Task: estimate the r2SCAN result for Na substituting for Ca in CaFePN (P4/nmm) (1 in 8).
Answer: unit-cell edge length a 3.638 Å, unit cell dimension c 8.052 Å, doped-site bond distance d_avg, averaged over the 5 nearest neighbours 2.584 Å and atomic volume change ΔΩ/Ω0 0.018 %

Q: What does PBEsol give for Zr substituting for La (Zr(La)) (site 1 of 2) in tetragonal CaLa5S8 (#82) (1 in 10)?
A: The unit-cell edge length a is 8.485 Å, the unit cell dimension c is 8.681 Å, the doped-site bond distance d_avg, averaged over the 8 nearest neighbours is 2.917 Å and the atomic volume change ΔΩ/Ω0 is -1.390 %.